* W substituting for Cu at the coincidence interface of Al-terminated θ-CuAl2(001) with Ta-terminated WC-type TaN(0001), substituting for Cu 2.9 Å from the interface plane, one solute atom per 1.08 nm², matched at 3:15 surface cells, rotated by 15°, TaN strained by 0.1% and -3.7%: r2SCAN meta-GGA (remark: not checked against measurements; an idealized interface, with no sites tried inside the TaN) solute binding energy relative to a substitutional site in bulk CuAl2, negative if bound -0.57 eV
* Pd substitutional for Cu at the θ-CuAl2 (211) twin boundary, one solute atom per 0.74 nm²: RPBE (remark: not checked against measurements) energy of the solute at its most stable segregation site minus that on a substitutional site in bulk CuAl2 -0.13 eV